Calculated properties

AlPOTeSe2 (space group P1)
functional: DFT-PBEsol
E_f: -0.74 eV/atom

GeSiC2 (space group R3m)
functional: DFT-PBEsol
E_f: 0.06 eV/atom